DFT results

We ran DFT (PBEsol) on In at the Σ5 (310)[001] symmetric tilt grain boundary in bcc Mo (one solute atom per 0.78 nm²) (remark: the same calculation in r2SCAN missed its lab check) and found that its E_seg at the most favorable segregation site, relative to a substitutional site in bulk Mo (negative if bound) is -0.60 eV.